[r2SCAN] triclinic C10HgMn2O10 (P-1, triclinic), 1.5 GPa: conduction-band effective mass = 2.31 m_0
[r2SCAN] rhombohedral CaLa2RhO6 (R-3, rhombohedral), biaxial ε∥ = -1.5%, (0001) plane: cell length a = 5.806 angstrom, unit-cell edge length c = 13.76 angstrom, ρ_calc = 6.406 g cm⁻³, mean distance to the closest neighbouring atom = 2.084 angstrom, minimum first-shell distance around Rh = 1.984 angstrom, maximum first-shell bond length around rhodium = 1.984 angstrom
[PET-MAD-S 1.6 (machine-learned potential)] monoclinic Li2Ge2S3 (C2/m, monoclinic): mean atomic volume = 20.3 Å³/atom
[r2SCAN+D3(BJ)] monoclinic C2H6N4Se2 (P2_1/c, monoclinic) (remark: doubtful): conduction-band effective mass = 3.69 m_0